Calculated properties

Calculations on the reaction Rh(C2H4)2(acac)(g) + 43/6 O3(g) → Rh(s) + 7 CO2(g) + 2 CO(g) + 15/2 H2O(g) (acac: acetylacetonate) with ωB97M-V with measured sublimation enthalpies (remark: this method missed its lab check) yield an enthalpy of reaction at 298 K of -59.77 eV.

With ωB97M-V with measured sublimation enthalpies, we obtain for the reaction Ni(EtCp)2(g) + 37 O3(g) → Ni(s) + 14 CO2(g) + 37 O2(g) + 9 H2O(g) (remark: this method missed its lab check) an enthalpy of reaction at 298 K of -150.22 eV.

With ωB97M(2) with measured sublimation enthalpies, we obtain for the reaction Ir(CH2CHCHCH2)Cp(g) + 1/2 CH3CH(CH3)OH(g) → Ir(s) + CpH(g) + CH2CHCHCH2(g) + 1/2 CH3C(CH3)O(g) (remark: the same calculation in ωB97M-V missed its lab check) an enthalpy of reaction at 298 K of 0.88 eV.

Calculations on the reaction MoH2Cp2(g) + 4 SiCl4(g) + 4 H2(g) → MoSi2(s) + 2 cyclo[CH(SiCl3)CHCHCHCH](g) + 10 HCl(g) with ωB97M-V with measured sublimation enthalpies and rev-vdW-DF2's formation energy of the solid (remark: this method missed its lab check) yield an enthalpy of reaction at 298 K of 5.40 eV.

Calculations on WCl$_{6}$(g) + 3/2 Si$_{2}$H$_{6}$(g) → W(s) + 3 SiCl$_{2}$(g) + 9/2 H$_{2}$(g) with CCSD(T) with measured sublimation enthalpies yield an enthalpy of reaction at 298 K of -0.48 eV.

Calculations on the reaction Pt(MeCp)(CH3)3(g) + 9 (CH3)2NNH2(g) → Pt(s) + 9 CH3NCH2(g) + 9 HCN(g) + 17 H2(g) with CCSD(T) with measured sublimation enthalpies yield an enthalpy of reaction at 298 K of 10.05 eV.

Calculations on the reaction Ti(CH3CH(CH3)O)4(g) + 2 SiH4(g) → TiSi2(s) + 3 CH3C(CH3)O(g) + C2H2(g) + CO(g) + 8 H2(g) with ωB97M-V with measured sublimation enthalpies and rev-vdW-DF2's formation energy of the solid (remark: this method missed its lab check) yield an enthalpy of reaction at 298 K of 7.70 eV.

With CCSD(T) with measured sublimation enthalpies, we obtain for the reaction 1/2 [Cu(Me-amd)]2(g) + Al(CH3)3(g) → Cu(s) + Al(Me-amd)(CH3)2(g) + CH3(g) (Me-amd: N,N'-dimethylacetamidinate) an enthalpy of reaction at 298 K of 0.07 eV.

Calculations on the reaction ScCp3(g) + 1/2 Si3H8(g) → ScSi(s) + 1/2 cyclo[CH(SiH3)CHCHCHCH](g) + 5/2 CpH(g) with CCSD(T) with measured sublimation enthalpies and rev-vdW-DF2's formation energy of the solid yield an enthalpy of reaction at 298 K of 1.50 eV.

Calculations on the reaction Ru(dmpd)2(g) + 3 HCHO(g) → Ru(s) + 2 CH3CCH(g) + 4 C2H2(g) + 3 CO(g) + 6 H2(g) (dmpd: 2,4-dimethylpentadienyl) with ωB97M-V with measured sublimation enthalpies (remark: this method missed its lab check) yield an enthalpy of reaction at 298 K of 11.97 eV.

With ωB97M(2) with measured sublimation enthalpies and rev-vdW-DF2's formation energy of the solid, we obtain for the reaction Cu(acac)2(g) + 4 [AlH(CH3)2]2(g) → CuAl2(s) + 2 Al(acac)(CH3)2(g) + 4 Al(CH3)3(g) + 4 H2(g) (acac: acetylacetonate) (remark: the same calculation in ωB97M-V missed its lab check) an enthalpy of reaction at 298 K of -3.14 eV.

With CCSD(T) with measured sublimation enthalpies and rev-vdW-DF2's formation energy of the solid, we obtain for the gas–solid reaction Ni(CH$_{2}$CHCH$_{2}$)$_{2}$(g) + AlI$_{3}$(g) + 5/2 H$_{2}$(g) -> NiAl(s) + 2 CH$_{3}$CHCH$_{2}$(g) + 3 HI(g) an enthalpy of reaction at 298 K of 0.12 eV.

Calculations on the reaction MoOCl4(g) + 3 HCOOH(g) → Mo(s) + 3 CO2(g) + 4 HCl(g) + H2O(g) with ωB97M(2) with measured sublimation enthalpies (remark: the same calculation in ωB97M-V missed its lab check) yield an enthalpy of reaction at 298 K of -0.85 eV.

Calculations on the reaction Co(acac)2(g) + 2/3 Si3H8(g) → CoSi2(s) + 6/5 CH2CCCCH2(g) + 4 CO(g) + 109/15 H2(g) (acac: acetylacetonate) with ωB97M-V with measured sublimation enthalpies and rev-vdW-DF2's formation energy of the solid (remark: this method missed its lab check) yield an enthalpy of reaction at 298 K of 7.24 eV.

With CCSD(T) with measured sublimation enthalpies and rev-vdW-DF2's formation energy of the solid, we obtain for the reaction 8 Ti(CH3)Cl3(g) + SiCl4(g) + 4 H2(g) → TiSi(s) + 7 TiCl4(g) + 8 CH4(g) an enthalpy of reaction at 298 K of -7.48 eV.

With ωB97M(2) with measured sublimation enthalpies and rev-vdW-DF2's formation energy of the solid, we obtain for the reaction 5 MoOCl4(g) + 13/2 Si2H6(g) → Mo5Si3(s) + 5 SiCl4(g) + 5 SiO(g) + 39/2 H2(g) (remark: the same calculation in ωB97M-V missed its lab check) an enthalpy of reaction at 298 K of -16.51 eV.

Calculations on the reaction TaCp(CO)4(g) + 2 SiH3N(CH3)2(g) → TaSi2(s) + 2 CH3NCH2(g) + 5/2 C2H4(g) + 4 CO(g) + 3/2 H2(g) with ωB97M(2) with measured sublimation enthalpies and rev-vdW-DF2's formation energy of the solid (remark: the same calculation in ωB97M-V missed its lab check) yield an enthalpy of reaction at 298 K of 4.01 eV.

Calculations on the reaction Ru(CO)4(g) + Al(CH3)3(g) → RuAl(s) + 3/2 C2H6(g) + 4 CO(g) with ωB97M(2) with measured sublimation enthalpies and rev-vdW-DF2's formation energy of the solid (remark: the same calculation in ωB97M-V missed its lab check) yield an enthalpy of reaction at 298 K of -1.07 eV.

Calculations on the reaction 5 TaF5(g) + 10.16 SiHCl3(g) + 11.97 H2(g) → Ta5Si3(s) + 60/17 SiF4(g) + 3.627 SiHF3(g) + 518/17 HCl(g) with ωB97M(2) with measured sublimation enthalpies and rev-vdW-DF2's formation energy of the solid (remark: the same calculation in ωB97M-V missed its lab check) yield an enthalpy of reaction at 298 K of 11.68 eV.

Calculations on the deposition of Ti$_{5}$Si$_{3}$(s) from 5 Ti(N(CH$_{3}$)$_{2}$)4(g) and 6 SiH$_{3}$Cl(g) with release of 3 SiH$_{2}$Cl$_{2}$(g), 20 CH$_{3}$NCH$_{2}$(g) and 16 H$_{2}$(g) with CCSD(T) with measured sublimation enthalpies and rev-vdW-DF2's formation energy of the solid yield an enthalpy of reaction at 298 K of 22.55 eV.

Calculations on the reaction Sc(Me-amd)Cp2(g) + 5/2 [AlI3]2(g) + 6 H2(g) → Al3Sc(s) + 2 AlCp(g) + CH3NCCH2(g) + HCN(g) + 15 HI(g) (Me-amd: N,N'-dimethylacetamidinate) with CCSD(T) with measured sublimation enthalpies and rev-vdW-DF2's formation energy of the solid yield an enthalpy of reaction at 298 K of 24.15 eV.

Calculations on the reaction 2 Ni(acac)2(g) + 7 Al(C2H5)3(g) → Ni2Al3(s) + 4 Al(C2H5)2(acac)(g) + 13 C2H4(g) + 13/2 H2(g) (acac: acetylacetonate) with ωB97M(2) with measured sublimation enthalpies and rev-vdW-DF2's formation energy of the solid (remark: the same calculation in ωB97M-V missed its lab check) yield an enthalpy of reaction at 298 K of -0.77 eV.